{"compound": "tetragonal Sr3Cu2Fe2O5Se2", "space_group": "I4/mmm, No. 139", "method": "r²SCAN shifted to the HSE06 gap", "refractive index at long wavelengths": 2.40, "electronic permittivity": 5.78, "refractive index at 589 nm": 2.60, "birefringence at long wavelengths": 0.016, "birefringence at 589 nm": 0.045, "onset of direct absorption at 1 per μm [eV]": 2.18}
{"compound": "YAl2Sn", "space_group": "P4/mmm", "method": "r²SCAN", "states at Fermi level with spin-orbit coupling [per eV per atom]": 0.48}
{"compound": "monoclinic Mn3CoAs4", "space_group": "P2/m, No. 10", "method": "r²SCAN", "field gradient Vzz (Co) [×10²¹ V/m²]": -1.26, "field gradient's asymmetry (Co)": 0.71, "quadrupole coupling size (Co) [MHz]": 12.7, "highest NQR line (Co) [MHz]": 2.59}
{"compound": "tetragonal Rb2TeBr2Cl4", "space_group": "I4/m, No. 87", "method": "r²SCAN+rVV10", "shear modulus [GPa]": 6.7, "Young's modulus [GPa]": 17.6, "Poisson ratio": 0.32, "density [g/cm³]": 3.58, "hydrostatic bulk modulus [GPa]": 16.1, "universal anisotropy index": 0.42}
{"compound": "orthorhombic YMgAl4", "space_group": "Immm, No. 71", "method": "r²SCAN", "bulk modulus [GPa]": 68}
{"compound": "monoclinic CrPa(PO4)2", "space_group": "C2/m, No. 12", "method": "r²SCAN+U", "magnetisation [T]": 0.39}
{"compound": "tetragonal La2CuSb4", "space_group": "P-4m2, No. 115", "method": "r²SCAN+rVV10", "electrons per atom (filled shells, La 5d)": 2.2, "band centre from the Fermi level (filled shells, La 5d) [eV]": -2.38, "electrons per atom (filled shells, La 4f)": 0.2, "band centre from the Fermi level (filled shells, La 4f) [eV]": -1.39, "electrons per atom (filled shells, Cu 3d)": 9.7, "band centre from the Fermi level (filled shells, Cu 3d) [eV]": -3.32}
{"compound": "monoclinic MnZrO4", "space_group": "P2/c, No. 13", "method": "r²SCAN+U", "electron density of states mass [m_e]": 4.5, "effective density of conduction states at 300 K [per cm³]": 2.4e+20, "distance to the next conduction band of its spin [eV]": 0.04, "hole mass [m_e]": 4.3, "hole density of states mass [m_e]": 5.8, "effective density of valence states at 300 K [per cm³]": 3.5e+20}